Relaxed structures from a DFT study of these cases:
- O on C's site with added H near the interface of SiO2 on 4H-SiC(11-20)
- O on C's site near the interface of SiO2 on 4H-SiC(11-20)

They can include metastable forms and reference structures, such as a clean host or a free molecule. Learned potentials proposed many of the starting structures, and made any amorphous part.

A periodic cell (C79H4O58Si106, charge -2), relaxed in r2SCAN:
247
Lattice="10.6618 0 0 0 10.0772 0 0.455 0.5969 26.1351" pbc="T T T"
C 8.107 2.112 0.512
Si 2.817 0.153 0.618
C 2.835 2.077 0.58
C 4.562 7.074 0.637
C 6.423 9.527 0.62
Si 8.129 0.21 0.716
Si 4.582 5.187 0.706
C 10.062 7.221 0.726
Si 6.351 7.632 0.662
C 1.098 9.511 0.734
Si 1.035 2.636 0.779
Si 6.336 2.727 0.77
C 0.949 4.531 0.767
C 6.35 4.599 0.807
Si 9.937 5.352 0.777
Si 1.188 7.667 0.88
Si 9.039 2.732 2.135
Si 5.464 0.14 2.162
Si 0.153 0.173 2.217
Si 3.713 2.67 2.186
C 3.702 4.554 2.226
C 7.29 7.111 2.204
Si 3.745 7.721 2.244
Si 9.064 7.774 2.228
C 3.692 9.617 2.179
C 9.034 9.662 2.219
C 5.476 2.037 2.254
C 0.138 2.058 2.263
C 9.049 4.621 2.254
Si 1.929 5.167 2.282
Si 7.271 5.231 2.302
C 2 7.036 2.358
Si 2.822 0.166 3.732
C 2.815 2.062 3.735
C 8.157 2.094 3.713
Si 6.398 7.743 3.747
C 1.051 9.613 3.746
C 6.382 9.624 3.714
Si 8.151 0.201 3.761
Si 1.037 2.684 3.797
Si 6.375 2.688 3.778
C 1.042 4.566 3.81
C 6.379 4.578 3.8
Si 4.607 5.206 3.771
Si 9.935 5.221 3.795
C 4.635 7.102 3.759
C 9.938 7.118 3.766
Si 1.06 7.728 3.822
Si 0.166 0.165 5.302
Si 5.501 0.178 5.286
C 0.158 2.062 5.325
C 5.494 2.07 5.309
Si 3.717 2.69 5.286
Si 9.049 2.7 5.29
C 3.724 4.579 5.303
C 9.052 4.588 5.32
Si 1.951 5.213 5.333
Si 7.276 5.222 5.323
C 1.955 7.104 5.337
C 7.283 7.115 5.289
Si 3.729 7.735 5.297
Si 9.057 7.746 5.311
C 3.723 9.623 5.274
C 9.05 9.632 5.285
Si 2.847 0.178 6.824
Si 8.169 0.173 6.826
C 2.833 2.074 6.827
C 8.162 2.072 6.832
Si 6.387 2.696 6.848
Si 4.62 5.223 6.838
Si 9.955 5.22 6.85
C 4.623 7.112 6.826
C 9.954 7.114 6.838
Si 6.402 7.744 6.829
C 1.066 9.628 6.839
C 6.396 9.626 6.812
Si 1.056 2.696 6.859
C 1.069 4.584 6.863
C 6.395 4.586 6.854
Si 1.068 7.741 6.859
C 3.737 9.63 8.347
C 0.173 2.08 8.405
C 5.502 2.076 8.385
Si 3.726 2.698 8.369
Si 9.061 2.701 8.375
C 3.738 4.589 8.379
C 9.073 4.589 8.38
Si 1.964 5.225 8.395
Si 7.3 5.225 8.381
C 1.964 7.116 8.397
C 7.298 7.117 8.36
Si 9.072 7.746 8.372
Si 3.736 7.751 8.372
C 9.069 9.633 8.367
Si 0.181 10.263 8.392
Si 5.505 10.256 8.353
C 2.837 2.073 9.897
C 8.172 2.079 9.917
Si 1.067 2.701 9.95
Si 6.396 2.702 9.922
C 1.086 4.594 9.941
C 6.419 4.59 9.917
Si 4.644 5.222 9.906
Si 9.97 5.229 9.908
C 4.65 7.113 9.891
C 9.98 7.118 9.906
Si 1.104 7.752 9.941
Si 6.422 7.752 9.883
C 1.079 9.637 9.923
C 6.408 9.639 9.893
Si 2.859 10.239 9.892
Si 8.191 10.259 9.904
Si 3.727 2.701 11.426
C 9.089 4.591 11.444
Si 7.319 5.233 11.435
C 7.323 7.124 11.416
Si 3.738 7.768 11.369
Si 9.104 7.759 11.439
C 3.752 9.627 11.418
C 9.085 9.637 11.433
Si 5.507 10.274 11.437
C 5.503 2.091 11.47
C 10.829 2.093 11.516
Si 9.06 2.7 11.453
C 3.763 4.606 11.454
Si 1.987 5.228 11.479
C 2.005 7.118 11.505
Si 10.854 10.266 11.471
O 4.804 6.987 12.727
C 2.795 2.054 12.894
Si 6.471 7.778 12.92
C 6.398 9.635 12.946
C 8.137 2.059 12.988
Si 6.385 2.721 13.02
C 1.14 4.633 13.045
C 6.428 4.624 12.999
Si 4.65 5.189 12.988
Si 10.008 5.239 12.954
C 10.011 7.119 12.969
C 1.078 9.631 13.01
Si 2.872 10.23 12.996
Si 8.164 10.22 12.961
Si 1.083 2.731 13.066
Si 1.138 7.765 13.062
Si 3.633 2.601 14.412
Si 9.032 2.72 14.439
C 3.825 9.672 14.372
C 5.423 2.081 14.531
C 9.085 4.606 14.468
Si 7.336 5.308 14.489
C 7.304 7.163 14.461
Si 9.066 7.711 14.458
C 9.073 9.562 14.454
Si 5.477 10.247 14.511
Si 10.801 10.193 14.537
C 10.783 2.023 14.607
C 3.797 4.554 14.558
Si 2.057 5.358 14.585
C 2.014 7.224 14.653
Si 3.551 8.201 15.252
H 8.569 9.93 15.354
H 2.917 2.218 15.642
O 4.863 7.294 15.697
O 1.011 4.994 15.798
O 9.758 6.919 15.789
O 6.281 9.499 15.776
O 5.534 2.721 15.866
O 6.48 5.033 15.862
Si 10.073 5.296 15.892
Si 6.374 7.863 15.919
O 0.621 9.457 15.93
O 8.497 2.343 15.969
O 0.385 2.407 16.029
Si 5.029 4.306 15.968
Si 1.393 8.059 16.266
O 2.887 8.521 16.728
Si 9.727 2.803 16.948
O 9.648 4.428 17.214
O 4.334 4.608 17.395
O 7.028 7.508 17.379
O 0.913 7.252 17.611
O 9.71 2.085 18.371
Si 7.03 8.105 18.89
Si 4.409 4.296 18.967
O 5.569 8.796 19.026
Si 1.35 7.679 19.109
O 8.357 9.041 19.052
O 3.915 2.804 19.278
O 2.93 7.972 19.307
O 5.953 4.422 19.417
O 0.401 8.952 19.441
O 3.616 10.391 19.541
O 3.49 5.318 19.8
Si 4.147 8.908 19.785
Si 9.254 2.176 19.913
O 7.699 2.561 20.028
O 1.113 6.443 20.142
O 7.178 7.084 20.135
Si 9.613 9.287 20.065
Si 3.235 1.694 20.211
O 1.639 1.934 20.269
O 9.524 0.735 20.552
Si 6.783 3.738 20.623
O 10.126 3.218 20.784
Si 2.33 5.658 20.878
O 7.68 4.87 21.324
Si 0.94 2.907 21.356
O 9.552 8.425 21.413
O 4.416 8.601 21.356
O 1.74 4.298 21.492
Si 7.127 6.358 21.579
O 5.76 3.213 21.73
O 3.696 1.714 21.759
O 5.596 6.362 22.11
O 2.976 6.516 22.092
Si 4.339 7.348 22.377
Si 4.955 2.175 22.646
O 0.976 2.212 22.828
O 8.033 6.975 22.767
Si 8.901 8.333 22.874
O 5.87 0.908 22.982
O 7.915 9.555 23.188
Si 7.153 0.679 23.942
O 8.055 2.032 23.908
O 4.403 7.902 23.885
O 4.499 2.882 24.008
O 10.041 3.747 24.044
O 10.093 8.264 23.968
Si 0.851 3.094 24.184
O 2.214 3.988 24.334
O 7.602 4.563 24.427
Si 8.638 3.295 24.748
Si 3.636 3.654 25.123
Si 3.97 8.347 25.373
Si 10.303 8.976 25.406
O 6.463 10.513 25.401
O 4.327 5.084 25.512
Si 7.781 5.793 25.505
O 7.464 7.417 25.458
O 0.977 9.942 25.497
O 3.876 9.985 25.464
O 9.156 10.12 25.518
O 0.755 2.439 25.66
H 6.017 2.911 25.731
O 9.393 5.647 25.668
O 2.483 7.734 25.688
H 1.934 5.521 26.034

A periodic cell (C79H4O58Si106, charge -2), relaxed in r2SCAN:
247
Lattice="10.6618 0 0 0 10.0772 0 0.455 0.5969 26.1351" pbc="T T T"
C 8.111 2.119 0.512
Si 2.821 0.16 0.613
C 2.838 2.082 0.574
C 4.568 7.084 0.639
C 6.43 9.529 0.627
Si 8.134 0.218 0.715
Si 4.585 5.192 0.703
C 10.066 7.227 0.727
Si 6.361 7.632 0.659
C 1.101 9.517 0.742
Si 1.034 2.64 0.768
Si 6.341 2.734 0.763
C 0.951 4.537 0.766
C 6.353 4.606 0.802
Si 9.937 5.358 0.773
Si 1.191 7.674 0.878
Si 9.039 2.737 2.133
Si 0.148 0.177 2.219
Si 5.47 0.155 2.169
C 5.48 2.045 2.246
Si 3.716 2.675 2.179
C 3.706 4.559 2.222
C 7.293 7.116 2.207
Si 3.741 7.719 2.241
Si 9.07 7.778 2.229
C 3.696 9.623 2.18
C 9.037 9.666 2.218
C 0.139 2.062 2.257
C 9.048 4.628 2.253
Si 1.933 5.17 2.28
Si 7.269 5.233 2.299
C 2.005 7.04 2.356
Si 2.828 0.173 3.742
C 2.819 2.067 3.727
C 8.159 2.097 3.708
C 1.055 9.617 3.749
C 6.384 9.624 3.716
Si 8.156 0.203 3.757
Si 1.037 2.688 3.794
Si 6.376 2.69 3.778
C 1.043 4.57 3.804
C 6.376 4.58 3.797
Si 4.604 5.207 3.773
Si 9.936 5.222 3.799
C 4.639 7.107 3.757
C 9.943 7.123 3.768
Si 1.064 7.727 3.82
Si 6.406 7.74 3.76
Si 0.167 0.175 5.309
Si 5.498 0.175 5.286
C 0.16 2.067 5.316
C 5.495 2.069 5.301
Si 3.716 2.691 5.289
Si 9.048 2.703 5.291
C 3.719 4.582 5.3
C 9.051 4.59 5.316
Si 1.944 5.212 5.335
Si 7.274 5.217 5.329
C 1.954 7.108 5.334
C 7.286 7.113 5.29
Si 3.732 7.732 5.306
Si 9.058 7.744 5.316
C 3.722 9.621 5.272
C 9.048 9.635 5.283
Si 2.839 0.174 6.831
Si 8.17 0.179 6.839
C 2.832 2.07 6.818
C 8.165 2.077 6.824
C 6.39 4.585 6.848
Si 4.616 5.215 6.848
C 4.624 7.109 6.827
C 9.95 7.119 6.839
Si 6.401 7.738 6.84
C 1.061 9.626 6.836
C 6.393 9.625 6.813
Si 1.054 2.695 6.865
Si 6.387 2.695 6.852
C 1.059 4.584 6.857
Si 9.946 5.225 6.86
Si 1.065 7.737 6.873
C 3.736 9.62 8.345
C 0.171 2.077 8.398
C 5.502 2.069 8.375
Si 3.725 2.689 8.372
Si 9.057 2.707 8.387
C 3.729 4.581 8.37
C 9.063 4.595 8.379
Si 1.954 5.221 8.402
Si 7.287 5.223 8.391
C 1.959 7.115 8.391
C 7.29 7.117 8.36
Si 3.733 7.736 8.379
Si 9.07 7.744 8.403
C 9.062 9.632 8.36
Si 0.176 10.258 8.4
Si 5.509 10.252 8.373
C 2.841 2.056 9.889
C 8.167 2.089 9.91
Si 6.392 2.698 9.93
C 1.071 4.59 9.927
C 6.401 4.578 9.909
Si 4.631 5.213 9.915
Si 9.958 5.247 9.925
C 4.627 7.105 9.895
C 9.964 7.133 9.923
Si 1.067 7.744 9.948
Si 6.4 7.741 9.905
C 1.083 9.633 9.917
C 6.406 9.633 9.899
Si 2.861 10.228 9.91
Si 8.191 10.273 9.913
Si 1.067 2.7 9.956
Si 3.724 2.688 11.427
C 3.738 4.568 11.433
C 9.078 4.598 11.441
Si 7.294 5.231 11.447
C 7.301 7.086 11.367
Si 3.744 7.696 11.446
C 3.751 9.582 11.424
C 9.111 9.689 11.401
C 5.501 2.09 11.464
C 10.838 2.103 11.51
Si 9.06 2.711 11.467
Si 1.973 5.222 11.471
C 1.978 7.114 11.47
Si 9.05 7.814 11.541
Si 0.202 10.278 11.473
Si 5.504 10.265 11.457
O 4.491 6.876 12.723
C 2.801 2.041 12.887
Si 7.013 8.004 12.944
C 8.155 2.089 12.987
Si 6.394 2.728 13.033
C 1.137 4.626 13.034
C 6.4 4.642 12.999
Si 4.609 5.213 12.971
Si 10.008 5.249 12.959
C 10.043 7.112 12.978
C 1.08 9.632 13.006
C 6.399 9.741 12.966
Si 2.871 10.217 13.005
Si 8.197 10.2 12.978
Si 1.096 2.734 13.065
Si 1.139 7.759 13.053
Si 3.629 2.596 14.413
Si 9.045 2.74 14.434
Si 9.082 7.759 14.442
C 3.815 9.674 14.388
C 5.419 2.083 14.544
C 3.781 4.541 14.546
C 9.088 4.625 14.473
Si 7.329 5.322 14.492
C 7.353 7.152 14.542
C 9.107 9.619 14.502
Si 5.467 10.254 14.524
C 10.803 2.041 14.607
Si 2.055 5.353 14.578
C 2.016 7.217 14.638
Si 10.83 10.212 14.554
Si 3.556 8.176 15.236
H 8.636 9.997 15.413
H 2.897 2.199 15.628
O 4.868 7.272 15.679
O 1.02 4.988 15.796
O 9.842 6.957 15.785
O 6.269 9.496 15.784
O 5.489 2.72 15.884
O 6.476 5.006 15.859
Si 10.086 5.33 15.888
Si 6.369 7.858 15.915
O 0.672 9.471 15.936
O 0.401 2.425 16.03
O 8.509 2.366 15.969
Si 5.012 4.314 15.956
Si 1.386 8.036 16.253
O 2.894 8.464 16.724
Si 9.741 2.833 16.937
O 9.662 4.455 17.214
O 4.326 4.627 17.393
O 7 7.509 17.398
O 0.915 7.256 17.628
O 9.727 2.112 18.364
Si 7.033 8.123 18.89
Si 4.406 4.31 18.957
O 8.372 9.046 19.047
Si 1.362 7.694 19.11
O 5.585 8.839 19.057
O 3.942 2.808 19.277
O 2.947 7.971 19.323
O 5.943 4.454 19.433
O 0.423 8.975 19.457
O 3.596 10.396 19.556
O 3.475 5.309 19.81
Si 4.153 8.923 19.791
Si 9.257 2.195 19.896
O 7.701 2.582 20.011
O 7.182 7.111 20.149
Si 9.625 9.306 20.054
Si 3.236 1.714 20.203
O 1.114 6.473 20.164
O 1.644 1.974 20.261
O 9.523 0.754 20.542
Si 6.788 3.755 20.614
O 10.117 3.233 20.79
Si 2.325 5.674 20.886
Si 0.935 2.93 21.349
O 7.686 4.881 21.326
O 9.553 8.456 21.415
O 4.421 8.616 21.369
O 1.721 4.325 21.52
Si 7.137 6.37 21.578
O 5.791 3.211 21.741
O 3.695 1.738 21.758
O 5.611 6.374 22.127
O 2.989 6.519 22.104
Si 4.349 7.356 22.374
Si 4.958 2.185 22.638
O 0.976 2.22 22.821
O 8.052 6.975 22.773
Si 8.906 8.342 22.868
O 5.853 0.907 23
O 7.905 9.548 23.212
Si 7.139 0.678 23.946
O 8.046 2.027 23.92
O 4.414 7.908 23.891
O 4.505 2.896 24.006
O 10.039 3.751 24.046
O 10.1 8.277 23.968
Si 0.851 3.098 24.174
O 2.211 3.998 24.341
O 7.602 4.564 24.428
Si 8.637 3.295 24.741
Si 3.637 3.662 25.113
Si 3.976 8.355 25.368
Si 10.309 8.983 25.403
O 6.457 10.512 25.415
O 4.327 5.091 25.514
Si 7.786 5.799 25.495
O 7.47 7.425 25.46
O 0.983 9.952 25.509
O 3.877 9.993 25.464
O 9.164 10.126 25.525
O 0.757 2.442 25.653
H 6.022 2.911 25.728
O 9.397 5.657 25.665
O 2.488 7.743 25.691
H 1.932 5.528 26.03

A periodic cell (C79H4O58Si106), relaxed in r2SCAN:
247
Lattice="10.6618 0 0 0 10.0772 0 0.455 0.5969 26.1351" pbc="T T T"
C 8.12 2.117 0.516
Si 2.828 0.159 0.608
C 2.848 2.081 0.577
C 4.576 7.083 0.641
C 6.44 9.527 0.63
Si 8.143 0.218 0.713
Si 4.594 5.192 0.7
C 10.074 7.225 0.732
Si 6.368 7.63 0.656
C 1.109 9.515 0.743
Si 1.044 2.639 0.766
Si 6.351 2.733 0.76
C 0.96 4.536 0.77
C 6.361 4.605 0.804
Si 9.947 5.356 0.77
Si 1.198 7.672 0.877
Si 9.049 2.736 2.127
Si 0.156 0.178 2.215
Si 5.478 0.156 2.165
Si 3.726 2.675 2.174
C 3.715 4.559 2.227
C 7.301 7.115 2.213
Si 3.749 7.719 2.236
Si 9.077 7.778 2.225
C 3.704 9.623 2.183
C 9.045 9.665 2.224
C 5.49 2.045 2.252
C 0.149 2.062 2.262
C 9.057 4.627 2.257
Si 1.942 5.169 2.277
Si 7.278 5.231 2.295
C 2.013 7.04 2.361
Si 2.836 0.175 3.735
C 2.829 2.067 3.733
C 8.168 2.096 3.714
C 6.393 9.624 3.722
Si 8.164 0.203 3.753
Si 1.047 2.688 3.789
Si 6.386 2.691 3.773
C 1.053 4.57 3.811
C 6.385 4.58 3.803
Si 4.613 5.207 3.768
Si 9.946 5.22 3.794
C 4.647 7.107 3.762
C 9.952 7.122 3.774
Si 1.073 7.727 3.815
Si 6.415 7.74 3.755
C 1.063 9.617 3.755
Si 0.175 0.177 5.302
Si 5.506 0.176 5.277
C 0.17 2.068 5.323
C 5.504 2.069 5.309
Si 3.725 2.693 5.283
Si 9.058 2.702 5.284
C 3.729 4.583 5.308
C 9.06 4.589 5.322
Si 1.954 5.212 5.33
Si 7.284 5.217 5.323
C 1.964 7.108 5.343
C 7.296 7.113 5.299
Si 3.741 7.734 5.298
Si 9.067 7.743 5.307
C 3.73 9.622 5.277
C 9.057 9.634 5.292
Si 2.846 0.179 6.82
Si 8.178 0.182 6.832
C 2.842 2.074 6.827
C 8.174 2.077 6.832
Si 6.396 2.697 6.845
Si 4.626 5.215 6.843
C 4.633 7.111 6.835
C 9.963 7.116 6.844
Si 6.409 7.739 6.832
C 1.069 9.626 6.843
C 6.401 9.626 6.82
Si 1.064 2.696 6.859
C 1.07 4.585 6.867
C 6.4 4.586 6.856
Si 9.957 5.219 6.852
Si 1.077 7.738 6.867
C 0.18 2.076 8.406
C 5.51 2.076 8.385
Si 3.732 2.696 8.368
Si 9.065 2.7 8.38
C 3.74 4.586 8.384
C 9.074 4.589 8.386
Si 1.965 5.218 8.401
Si 7.299 5.218 8.384
C 1.971 7.115 8.406
C 7.306 7.114 8.369
Si 3.744 7.742 8.364
Si 9.084 7.742 8.38
C 3.738 9.627 8.352
C 9.071 9.629 8.371
Si 0.185 10.258 8.389
Si 5.514 10.259 8.361
C 2.847 2.074 9.902
C 8.174 2.077 9.919
Si 6.399 2.697 9.929
C 1.087 4.59 9.945
C 6.413 4.589 9.924
Si 4.641 5.219 9.912
Si 9.972 5.217 9.919
C 4.647 7.114 9.9
C 9.985 7.113 9.919
Si 6.424 7.75 9.894
C 1.078 9.633 9.931
C 6.407 9.634 9.897
Si 2.855 10.25 9.898
Si 8.185 10.259 9.909
Si 1.068 2.698 9.956
Si 1.1 7.746 9.951
Si 3.724 2.696 11.439
C 9.085 4.587 11.45
Si 7.315 5.224 11.447
C 7.32 7.121 11.428
Si 3.757 7.749 11.402
Si 9.11 7.751 11.45
C 3.745 9.607 11.42
C 9.079 9.634 11.438
Si 5.506 10.263 11.437
C 5.502 2.083 11.474
C 10.829 2.089 11.516
Si 9.06 2.696 11.461
C 3.759 4.606 11.463
Si 1.979 5.219 11.49
C 2.018 7.114 11.516
Si 10.855 10.264 11.487
O 4.795 6.996 12.718
C 2.792 2.053 12.898
Si 6.454 7.771 12.933
C 8.136 2.056 12.991
Si 6.385 2.714 13.03
C 6.423 4.62 13.004
Si 4.651 5.167 13.001
Si 10.001 5.235 12.968
C 10.006 7.117 12.979
C 1.069 9.628 13.018
C 6.387 9.627 12.951
Si 2.856 10.23 13.005
Si 8.16 10.227 12.972
Si 1.079 2.727 13.075
C 1.131 4.63 13.051
Si 1.133 7.764 13.081
Si 3.629 2.602 14.422
C 3.824 9.669 14.36
C 5.42 2.082 14.539
Si 9.031 2.716 14.453
C 9.078 4.602 14.474
Si 7.333 5.303 14.502
C 7.292 7.161 14.458
Si 9.061 7.704 14.478
C 9.063 9.555 14.458
Si 5.471 10.246 14.532
C 10.782 2.021 14.611
C 3.792 4.564 14.562
Si 2.044 5.358 14.603
Si 10.792 10.192 14.552
C 2.008 7.224 14.662
Si 3.545 8.204 15.257
H 8.552 9.922 15.356
H 2.907 2.226 15.649
O 4.858 7.291 15.677
O 0.999 4.991 15.806
O 9.737 6.91 15.798
O 6.275 9.495 15.78
O 5.521 2.726 15.864
O 6.476 5.034 15.867
Si 10.062 5.289 15.913
Si 6.367 7.857 15.937
O 0.61 9.452 15.934
O 8.497 2.33 15.973
O 0.384 2.408 16.024
Si 5.023 4.313 15.989
Si 1.395 8.066 16.292
O 2.891 8.541 16.726
Si 9.727 2.788 16.962
O 9.635 4.414 17.221
O 4.325 4.614 17.403
O 7.027 7.495 17.381
O 0.917 7.249 17.618
O 9.73 2.062 18.373
Si 7.025 8.095 18.902
Si 4.4 4.301 18.984
O 5.558 8.773 19.011
O 8.35 9.034 19.047
Si 1.341 7.679 19.129
O 3.914 2.805 19.28
O 2.919 7.979 19.306
O 5.944 4.437 19.427
O 0.386 8.951 19.439
O 3.632 10.391 19.548
O 3.474 5.323 19.803
Si 4.146 8.903 19.787
Si 9.255 2.17 19.914
O 7.704 2.576 19.988
O 7.177 7.083 20.149
Si 9.6 9.284 20.068
Si 3.237 1.693 20.213
O 1.104 6.447 20.161
O 1.641 1.929 20.268
O 9.503 0.729 20.56
Si 6.791 3.738 20.615
O 10.126 3.209 20.787
Si 2.321 5.657 20.893
O 7.688 4.863 21.327
Si 0.942 2.9 21.354
O 9.54 8.421 21.416
O 4.425 8.588 21.355
O 1.735 4.294 21.506
Si 7.132 6.348 21.59
O 5.79 3.186 21.73
O 3.694 1.722 21.765
O 5.602 6.349 22.126
O 2.978 6.51 22.105
Si 4.346 7.337 22.375
Si 4.96 2.169 22.642
O 0.98 2.203 22.829
O 8.039 6.961 22.786
Si 8.902 8.324 22.878
O 5.854 0.892 23.005
O 7.912 9.538 23.218
Si 7.144 0.668 23.947
O 8.048 2.019 23.923
O 4.417 7.9 23.887
O 4.516 2.891 24.007
O 10.046 3.744 24.047
O 10.103 8.263 23.971
Si 0.856 3.089 24.177
O 2.216 3.99 24.344
O 7.606 4.559 24.431
Si 8.643 3.289 24.735
Si 3.645 3.66 25.109
Si 3.982 8.351 25.363
Si 10.318 8.978 25.4
O 6.463 10.507 25.422
O 4.332 5.089 25.517
Si 7.795 5.796 25.492
O 7.481 7.423 25.466
O 0.993 9.946 25.513
O 3.886 9.989 25.466
O 9.175 10.122 25.529
O 0.762 2.438 25.66
H 6.027 2.903 25.732
O 9.405 5.651 25.667
O 2.498 7.737 25.697
H 1.94 5.526 26.032

A periodic cell (C79H4O58Si106, charge +1, net moment 1 μB), relaxed in r2SCAN:
247
Lattice="10.6618 0 0 0 10.0772 0 0.455 0.5969 26.1351" pbc="T T T"
C 8.12 2.118 0.516
Si 2.826 0.162 0.61
C 2.846 2.082 0.579
C 4.575 7.084 0.644
C 6.438 9.527 0.626
Si 8.141 0.219 0.71
Si 4.593 5.193 0.7
C 10.073 7.225 0.733
Si 6.367 7.631 0.655
C 1.108 9.517 0.746
Si 1.043 2.64 0.767
Si 6.35 2.733 0.759
C 0.959 4.536 0.771
C 6.36 4.605 0.805
Si 9.946 5.357 0.769
Si 1.198 7.673 0.876
Si 9.047 2.736 2.124
Si 0.153 0.179 2.214
Si 5.475 0.157 2.162
Si 3.724 2.675 2.173
C 3.713 4.559 2.229
C 7.298 7.115 2.215
Si 3.747 7.719 2.236
Si 9.075 7.778 2.223
C 3.702 9.623 2.187
C 9.042 9.665 2.224
C 5.488 2.045 2.253
C 0.147 2.063 2.263
C 9.055 4.627 2.258
Si 1.94 5.17 2.276
Si 7.276 5.232 2.293
C 2.011 7.04 2.364
Si 2.832 0.175 3.735
Si 8.16 0.203 3.75
C 2.826 2.067 3.736
C 8.165 2.096 3.716
C 6.39 9.624 3.723
Si 1.044 2.688 3.787
Si 6.384 2.691 3.771
C 1.05 4.57 3.813
C 6.382 4.58 3.805
Si 4.611 5.207 3.766
Si 9.943 5.22 3.792
C 4.644 7.107 3.766
C 9.948 7.122 3.776
Si 1.069 7.727 3.813
Si 6.412 7.74 3.753
C 1.06 9.617 3.758
Si 0.171 0.176 5.299
Si 5.502 0.176 5.274
C 0.166 2.067 5.326
C 5.501 2.069 5.311
Si 3.722 2.692 5.28
Si 9.054 2.702 5.281
C 3.725 4.582 5.311
C 9.056 4.589 5.325
Si 1.95 5.212 5.327
Si 7.28 5.216 5.32
C 1.96 7.107 5.346
C 7.291 7.112 5.303
Si 3.737 7.733 5.296
Si 9.062 7.742 5.304
C 3.726 9.621 5.284
C 9.052 9.633 5.295
Si 2.84 0.178 6.819
Si 8.172 0.182 6.829
C 2.837 2.072 6.831
C 8.169 2.076 6.835
Si 6.392 2.696 6.841
Si 4.621 5.214 6.84
Si 9.952 5.218 6.849
C 4.628 7.109 6.839
C 9.957 7.115 6.848
Si 6.404 7.738 6.829
C 1.063 9.625 6.848
C 6.395 9.625 6.824
Si 1.059 2.696 6.855
C 1.065 4.584 6.87
C 6.395 4.585 6.86
Si 1.07 7.737 6.863
C 0.174 2.075 8.409
C 5.504 2.074 8.389
Si 3.727 2.694 8.364
Si 9.059 2.699 8.375
C 3.734 4.584 8.388
C 9.068 4.588 8.389
Si 1.959 5.216 8.397
Si 7.294 5.217 8.38
C 1.966 7.113 8.409
C 7.3 7.113 8.374
Si 3.738 7.738 8.36
Si 9.078 7.74 8.376
C 3.732 9.624 8.364
C 9.063 9.627 8.375
Si 0.177 10.258 8.384
Si 5.509 10.258 8.358
C 2.84 2.072 9.908
C 8.167 2.075 9.922
Si 6.394 2.697 9.923
C 1.079 4.589 9.949
C 6.406 4.587 9.928
Si 4.636 5.214 9.908
Si 9.964 5.215 9.916
C 4.643 7.11 9.904
C 9.977 7.112 9.924
Si 1.09 7.743 9.943
Si 6.419 7.747 9.891
C 1.067 9.631 9.937
C 6.399 9.631 9.904
Si 2.841 10.25 9.892
Si 8.178 10.26 9.904
Si 1.059 2.698 9.951
Si 3.719 2.699 11.432
Si 7.308 5.219 11.446
C 7.314 7.116 11.434
Si 3.748 7.733 11.391
Si 9.105 7.747 11.449
C 3.743 9.596 11.436
C 9.065 9.631 11.444
Si 5.503 10.267 11.431
C 5.493 2.081 11.48
C 10.82 2.088 11.52
Si 9.05 2.698 11.458
C 3.751 4.606 11.469
C 9.078 4.587 11.455
Si 1.969 5.216 11.486
C 2.01 7.112 11.517
Si 10.838 10.266 11.48
O 4.779 7.005 12.743
C 2.784 2.059 12.907
Si 6.456 7.755 12.935
C 8.125 2.056 12.996
Si 6.378 2.714 13.028
C 6.413 4.618 13.013
Si 4.642 5.16 13.004
Si 9.991 5.234 12.97
C 10.003 7.119 12.985
C 1.057 9.63 13.024
C 6.369 9.618 12.957
Si 8.155 10.23 12.973
Si 2.813 10.259 12.954
Si 1.058 2.732 13.074
C 1.124 4.63 13.053
Si 1.126 7.759 13.071
C 3.874 9.615 14.283
Si 3.624 2.623 14.424
Si 9.019 2.723 14.458
C 9.071 4.608 14.479
Si 7.329 5.3 14.508
C 7.291 7.16 14.467
Si 9.062 7.702 14.485
C 9.046 9.555 14.462
Si 10.764 10.21 14.545
Si 5.538 10.265 14.543
C 10.77 2.031 14.61
C 5.411 2.081 14.556
C 3.782 4.558 14.575
Si 2.027 5.343 14.604
C 2.017 7.216 14.654
Si 3.556 8.118 15.229
H 8.55 9.926 15.367
H 2.919 2.156 15.637
O 4.868 7.263 15.676
O 0.991 4.999 15.813
O 9.743 6.918 15.805
O 6.256 9.484 15.804
O 5.514 2.725 15.87
O 6.472 5.033 15.873
Si 10.052 5.292 15.923
O 0.598 9.479 15.923
O 8.488 2.33 15.974
O 0.374 2.415 16.02
Si 5.021 4.315 16.011
Si 6.382 7.84 15.958
Si 1.409 8.117 16.275
O 2.916 8.684 16.616
Si 9.717 2.787 16.972
O 9.625 4.415 17.224
O 4.321 4.621 17.414
O 7.033 7.483 17.392
O 0.998 7.282 17.594
O 9.725 2.055 18.373
Si 7.051 8.094 18.921
Si 4.415 4.304 19.003
O 5.597 8.801 19.013
O 8.39 9.01 19.036
Si 1.391 7.698 19.125
O 2.971 8.005 19.239
O 3.901 2.818 19.284
O 5.968 4.417 19.411
O 0.418 8.953 19.43
O 3.663 10.405 19.552
O 3.517 5.346 19.823
Si 4.181 8.919 19.789
Si 9.26 2.16 19.924
O 7.709 2.558 20.004
O 1.151 6.462 20.142
Si 9.63 9.273 20.071
Si 3.242 1.698 20.225
O 7.182 7.079 20.16
O 1.644 1.916 20.271
O 9.521 0.717 20.558
Si 6.8 3.73 20.621
O 10.134 3.208 20.78
Si 2.345 5.657 20.901
O 7.695 4.857 21.328
O 4.434 8.578 21.349
Si 0.949 2.897 21.353
O 9.565 8.408 21.414
O 1.747 4.291 21.484
Si 7.141 6.341 21.604
O 5.78 3.193 21.724
O 3.694 1.726 21.774
O 5.611 6.345 22.136
O 2.985 6.512 22.118
Si 4.356 7.336 22.384
Si 4.965 2.171 22.648
O 0.983 2.208 22.829
O 8.054 6.959 22.788
Si 8.916 8.323 22.877
O 5.864 0.894 22.997
O 7.924 9.54 23.204
Si 7.153 0.666 23.942
O 8.053 2.019 23.922
O 4.424 7.909 23.89
O 4.523 2.892 24.013
O 10.047 3.747 24.046
O 10.113 8.264 23.972
Si 0.856 3.091 24.178
O 2.217 3.99 24.343
O 7.605 4.559 24.431
Si 8.644 3.291 24.734
Si 3.646 3.662 25.11
Si 3.982 8.355 25.366
Si 10.319 8.98 25.401
O 6.466 10.501 25.415
O 4.331 5.091 25.519
Si 7.793 5.796 25.492
O 7.48 7.424 25.466
O 0.993 9.948 25.517
O 3.887 9.993 25.47
O 9.174 10.121 25.528
O 0.76 2.439 25.661
H 6.025 2.898 25.734
O 9.403 5.651 25.668
O 2.499 7.739 25.698
H 1.94 5.526 26.034
